First-principles data

clean (100)-oriented TiN surface, reaction Mo(CO)6 → Mo(CO)5* + CO* at a full inhibitor layer of pyridine (bound by pyridine → C5H4N* + ½ H2; 4.5 per nm²), less one molecule per cell,, 1.78 nm² cell by r2SCAN+rVV10 -> Bader net atomic charge of the reacting Ti at the saddle point 1.96 e, Bader net atomic charge of the reacting Mo at the saddle point 1.42 e, Bader net atomic charge of the reacting C at the saddle point 1.07 e